DFT results

* PbCdSn2Se4 in Pm, Sb substituting for Sn (site 2 of 2), 1 in 8: HSE06 computed occupied-unoccupied gap 0.000 eV
* Hf2CSb in P63/mmc, neutral missing carbon atom (v_C), 32-atom cell: HSE06 density of states N(E) averaged over approximately E_F ± 0.4 eV 0.391 states/eV per atom
* Zr2PdSi2 (zirconium palladium silicide) in Immm: r2SCAN E_form -0.98 eV/atom
* intermetallic UHg2(10-10) surface in P6/mmm, 17.6 Å film: WC density of states N(E) averaged over approximately E_F ± 0.2 eV 1.739 states/eV per atom, degree of spin polarisation around E_F 57.16 %, largest local spin magnetic moment μ_spin 2.736 Bohr magnetons
* SrPdZnGe2 (strontium palladium zinc germanide) in I-4m2, neutral strontium interstitial (Sr_i), 25-atom cell: r2SCAN density of states N(E) averaged over approximately E_F ± 0.4 eV 0.279 states/eV per atom
* intermetallic ScCr3W2 in Cm: r2SCAN density of states N(E) averaged over approximately E_F ± 0.4 eV 0.855 states/eV per atom
* InAlGa2TeSeS2 in Cm: MGGAC computed energy band gap 1.78 eV
* BaSc2As2 (barium scandium arsenide) in I4/mmm, (101) surface plane, 12.5 Å film: PBEsol surface energy 0.94 J m⁻²
* AlGeP in P3m1: PET-OMAD-S+D3(BJ) (machine-learned potential) min. optical phonon freq. at Γ (imag. as negative) 65.21 cm-1
* intermetallic CoPt4, (10-11) thin film, about 7 Å thick ({733} on the underlying cubic axes), with Ir for the outermost Pt: r2SCAN (remark: doubtful) work function Φ 5.40 eV
* IrO2 (iridium oxide), (100) thin film, about 9 Å thick, with Se for the outermost O: optB86b-vdW density of states N(E) averaged over approximately E_F ± 0.2 eV 0.616 states/eV per atom
* SrSnO3 (strontium tin oxide) in Imma, silver replacing tin (Ag_Sn), 12.5% Ag: HSE06 computed occupied-unoccupied gap 1.455 eV, cell spin magnetic moment 1 Bohr magnetons, largest local spin magnetic moment μ_spin 0.331 Bohr magnetons
* intermetallic Rh2PtCuAl8 in C222, cobalt replacing copper (Co_Cu), 1 in 4: r2SCAN (remark: doubtful: the cells may differ in a second way, such as a distortion that only some of them made, so their differences needn't come from the stated change) substitutional energy -0.74 eV
* W2Nb2S7Te in P3m1, scandium replacing tungsten (Sc_W) (site 2 of 2), 1 in 6: r2SCAN+D3(BJ) lattice parameter a 3.327 angstrom, c-axis lattice parameter 24.85 angstrom, ⟨d_NN⟩ (dopant site, 6-fold coordination) 2.562 angstrom, relative change in mean atomic volume 2.110 %
* intermetallic CrAl4(001) surface in I4/m, 10.3 Å film: r2SCAN total magnetic moment per atom 0.63 μB/atom
* RbHS(11-20) surface in R3m, 15.5 Å film: HSE06 ionization energy 5.31 eV
* WAl, (001) film, about 12 Å thick ({100} on the underlying cubic axes), with Si for the outermost Al: optB86b-vdW computed energy band gap 0.00 eV
* Sr5MgIn4 in P4/mmm: PBEsol mean atomic volume 32.6 Å³ per atom
* hexagonal LaPO4: HSE06 computed largest energy gap near the Fermi level 7.053 eV, computed occupied-unoccupied gap 7.053 eV; vs measured: LaPO4 (P21/c): band gap = 8.7 eV
* MoGeO2(11-20) surface in R-3m, 5.6 Å film: PBEsol density of states N(E) averaged over approximately E_F ± 0.2 eV 0.279 states/eV per atom
* Ba2SrLu4O9 (barium strontium lutetium oxide) in R32: PBEsol E_form -3.28 eV/atom
* Yb4Rh7As6 (ytterbium rhodium arsenide) in Im-3m, neutral missing ytterbium atom (v_Yb), 34-atom cell: PBEsol (remark: doubtful) density of states N(E) averaged over approximately E_F ± 0.4 eV 2.946 states/eV per atom, degree of spin polarisation around E_F -23.84 %, cell spin magnetic moment 1.881 Bohr magnetons
* EuNiSi2 (europium nickel silicide) in Cmcm, (001) surface plane, 8.0 Å film: HSE06 (remark: not the ground state) total magnetic moment per atom 1.79 μB/atom
* intermetallic SrZrPd2(110) surface in P4/mmm, 4.8 Å film: PBEsol+DMFT max. long-lived d moment (PM state) 0.000 Bohr magnetons, largest instantaneous d-shell magnetic moment 0.698 Bohr magnetons, quasi-particle mass in units of the bare band mass 1.005